Q: What does PBEsol give for hafnium iron platinum antimonide (Hf2FePtSb2) (I-42d) ((001) biaxial strain, ε = -1.2%) (remark: doubtful)?
A: The mean electron effective mass is 1.81 m_e.

Q: What does PBEsol give for calcium tin oxide (Ca2SnO4) (Pbam) ((010) biaxial strain, ε = -1.5%)?
A: The mean electron effective mass is 0.37 m_e.

Q: What does r²SCAN+D3(BJ) give for GeS2 (P4_2/nmc) (at 2 GPa)?
A: The mean electron effective mass is 0.23 m_e.

Q: What does mBJ give for CS2 (P4_2/mnm) (at 2 GPa)?
A: The mean electron effective mass is 1.17 m_e.